Calculated properties

DFT-r2SCAN run on AuBe in P213, (110) surface finished: surface energy = 1.33 J/m²
DFT-r2SCAN run on trigonal KNaMoO₄ (011̄1) in P3m1, No. 156 (remark: perhaps lowered by a distortion) finished: surface energy = 0.33 J/m²
DFT-r2SCAN run on Ag2SiO3 in P212121, (011) surface finished: surface energy = 0.69 J/m²
DFT-r2SCAN run on tetragonal V₅Rh₃ (100) in P4̄m2, No. 115 finished: surface energy = 2.55 J/m²
r²SCAN+rVV10 run on Li4Pm2TlIn in P4/mmm, (101) surface (remark: perhaps lowered by a distortion) finished: surface energy = 1.05 J/m²
r²SCAN+U+rVV10 run on monoclinic MnGa₂Cl₈ (011) in Pc, No. 7 finished: surface energy = 0.17 J/m²
DFT-r2SCAN run on orthorhombic CsBI₄ (211) in Pnma, No. 62 finished: surface energy = 0.07 J/m²
DFT-PBEsol run on zinc orthosilicate-II (110) finished: surface energy = 0.99 J/m²